{"formula": "Ir2ZnB2", "sg": "I4/mmm", "xc": "GGA-PBEsol", "λ × mean-squared phonon energy [meV²]": 150, "logarithmically averaged phonon energy ħω_log [meV]": 17.1}